crystal & space group & case & functional & remark & result \\
\hline
Ag2BeGeSe4 & I-4 & interstitial H, in the growth that favours it most & r2SCAN with HSE06 band edges & - & E$_{f}$(q = +1, E$_{F}$ = E$_{VBM}$) 0.73 eV; E$_{f}$(q = 0, E$_{F}$ = E$_{VBM}$) 2.25 eV; E$_{f}$(q = -1, E$_{F}$ = E$_{VBM}$) 3.14 eV \\
(100)-oriented LaSbO$_{4}$ surface & No. 14 & O-terminated, with La beneath, from the bulk band edges & HSE06 hybrid DFT & - & E$_{vac}$ − E$_{VBM}$ 6.57 eV \\
AgAl3As2Se2 & P-4m2 & (001) surface, ending in half a plane of Ag over Se & r2SCAN meta-GGA & - & out-of-plane displacement of outer silver atoms (positive away from the slab centre) -1.22 angstrom \\
(20$\bar{1}$)-oriented Ba$_{2}$Mg$_{3}$Si$_{4}$ surface & No. 12 & Mg-terminated, with Mg and Si beneath & r2SCAN meta-GGA & - & out-of-plane displacement of outer magnesium atoms (positive away from the slab centre) -0.17 angstrom \\
corundum Al$_{2}$O$_{3}$ & - & Al-vacancy-assisted migration of Al-site La, 3- charge state & CCSD(T) embedded in RPA+ & The lowest form has the vacancy as far from the guest as the definition allows, so they may repel, and be kept together only by the definition; this method missed its lab check & migration energy barrier for 3D percolation 2.83 eV \\
Cd2ZnSe2S & Cmc21 & Zn vacancy & r2SCAN+rVV10 with HSE06 band edges & further charges may be stable & N$_{unpaired}$ (q = +2) 0.00; N$_{unpaired}$ (q = 0) 0.00; N$_{unpaired}$ (q = -1) 1; N$_{unpaired}$ (q = -2) 0.00 \\
LaIrIn2 & Cmcm & dilute Sn solute & r2SCAN meta-GGA & it replaces In & solution energy E$_{sol}$ at solute saturation 0.22 eV; volume change of the host lattice 0.2 Å³ per solute atom \\
fluorite-type CaF$_{2}$ & - & Ca-vacancy-assisted migration of Ca-site Sc, 1- charge state & r2SCAN meta-GGA & - & migration energy (E$_{m}$) for three-dimensional transport 2.22 eV; energy of the highest saddle point for an impurity jump 2.22 eV \\